First-principles data

r2SCAN+rVV10 run on Sr-doped polar orthorhombic ZrO2 (Pca2₁) with Sr on 6.25% of cation sites, compensating vacancies on 3.12% of O sites, and the dopants filling adjacent cation planes normal to b in turn, Zr30Sr2O62 simulation cell under stress-free conditions, homogeneous 180° switching through the Pbcm structure with oxygen crossing the metal-atom planes (remark: not checked against measurements) finished: switching barrier Eb = 164.0 meV per formula unit, ΔE(reversed − initial), same dopant site occupancy = -0.1 meV per formula unit, spontaneous polarization Ps (half the switched charge along c) = 63.5 μC cm⁻²
LDA run on Ca-substituted polar orthorhombic Hf0.5Zr0.5O2 with Ca on 3.12% of cation sites and 1.56% of the O sites vacant to compensate it, uniform switching through the tetragonal structure, (001) film, ε_biax = +1%, one quasirandom Zr16Hf15CaO63 cell (remark: not checked against measurements; the tetragonal structure is no minimum here, so the path may pass by others) finished: switching barrier Eb = 48.3 meV per formula unit, ΔE(reversed − initial), same dopant site occupancy = 14.4 meV per formula unit, spontaneous polarization Ps (half the switched charge along c) = 49.0 μC cm⁻²
r2SCAN+rVV10 run on Si-doped polar orthorhombic (Pca2_1) HfO2 with Si on 6.25% of the cation sites and uncompensated vacancies on 3.12% of the O sites, zero stress, one Hf30Si2O62 SQS supercell, coherent switching path through the t-phase (remark: not checked against measurements; the tetragonal structure is distorted) finished: switching barrier Eb = 65.6 meV per formula unit, ΔE(reversed − initial), same dopant site occupancy = 45.7 meV per formula unit, spontaneous polarization Ps (half the switched charge along c) = 46.4 μC cm⁻²
r2SCAN+rVV10 run on wurtzite GaN alloyed with Er at 41.7% of the cation sites, zero stress, one Ga28Er20N48 SQS supercell, coherent switching path through the planar layered-hexagonal structure (remark: not checked against measurements) finished: switching barrier Eb = 184.4 meV per formula unit, ΔE(reversed − initial), same dopant site occupancy = -7.3 meV per formula unit, spontaneous polarization Ps (half the switched charge along c) = 102.5 μC cm⁻²
r2SCAN run on Hf0.5Zr0.5O2, polar orthorhombic phase (Pca21), (111)-oriented film at +2% epitaxial strain, biaxial, one Hf16Zr16O64 special quasirandom structure, uniform switching in which polar layers become spacers and vice versa (remark: not checked against measurements; another path to the same state is lower) finished: switching barrier Eb = 47.2 meV per formula unit
HSE06 on r2SCAN+rVV10 geometries run on wurtzite GaN alloyed with Sc at 33.3% of the cation sites, (0001)-oriented film at +1% biaxial strain, single Ga32Sc16N48 special quasirandom structure, lowest unconstrained polarization-switching path found for 48 formula units (remark: not checked against measurements) finished: switching barrier Eb = 74.9 meV per formula unit
r2SCAN run on B-substituted polar orthorhombic HfO2 with B on 12.5% of cation sites and 3.12% of the O sites vacant to compensate it, zero stress, one Hf28B4O62 SQS supercell, best unconstrained minimum-energy path found for switching 32 f.u. (remark: not checked against measurements; the saddle is unconfirmed) finished: switching barrier Eb = 43.8 meV per formula unit
PBEsol run on polar orthorhombic (Pca21) ZrO2 with Sr on 3.12% of the cation sites and compensating vacancies on 1.56% of the O sites, (111) film at -3% biaxial strain, one quasi-random Zr31SrO63 cell, uniform polarization reversal with oxygen crossing the cation planes, through Pbcm (remark: not checked against measurements) finished: switching barrier Eb = 105.9 meV per formula unit, ΔE(reversed − initial), same dopant site occupancy = -2.3 meV per formula unit, spontaneous polarization Ps (half the switched charge along c) = 62.3 μC cm⁻²
r2SCAN run on ZrO2 (polar orthorhombic, Pca2_1) with Ce on 12.5% of cation sites, dopants filling adjacent cation planes in turn, the planes perpendicular to the orthorhombic c axis of the polar phase, Zr28Ce4O64 simulation cell under stress-free conditions, homogeneous 180° switching through the Pbcm structure with oxygen crossing the metal-atom planes (remark: not checked against measurements) finished: switching barrier Eb = 143.4 meV per formula unit, ΔE(reversed − initial), same dopant site occupancy = -0.1 meV per formula unit, spontaneous polarization Ps (half the switched charge along c) = 72.7 μC cm⁻²
r2SCAN+rVV10 run on Y–Ge co-doped polar o-phase Hf0.5Zr0.5O2 (Pca2_1) with Y on 6.25% and Ge on 3.12% of cation sites, compensated by vacancies on 1.56% of O sites, zero stress, one Zr15Hf14Y2GeO63 SQS supercell, coherent switching path through the t-phase (remark: not checked against measurements) finished: switching barrier Eb = 42.1 meV per formula unit, ΔE(reversed − initial), same dopant site occupancy = 25.7 meV per formula unit, spontaneous polarization Ps (half the switched charge along c) = 45.3 μC cm⁻²
r2SCAN run on Y-substituted polar orthorhombic ZrO2 with Y on 6.25% of cation sites and 1.56% of the O sites vacant to compensate it, (111)-oriented film at 0% epitaxial strain, biaxial, one Zr30Y2O63 special quasirandom structure, uniform switching in which polar layers become spacers and vice versa (remark: not checked against measurements) finished: switching barrier Eb = 32.1 meV per formula unit, ΔE(reversed − initial), same dopant site occupancy = 15.4 meV per formula unit, spontaneous polarization Ps (half the switched charge along c) = 45.6 μC cm⁻²
r2SCAN run on Al-substituted polar orthorhombic ZrO2 with Al on 6.25% of cation sites and 1.56% of the O sites vacant to compensate it, uniform switching through the tetragonal structure, (001) film, ε_biax = -3%, one quasirandom Zr30Al2O63 cell (remark: not checked against measurements) finished: switching barrier Eb = 59.8 meV per formula unit, ΔE(reversed − initial), same dopant site occupancy = 42.9 meV per formula unit, spontaneous polarization Ps (half the switched charge along c) = 52.0 μC cm⁻²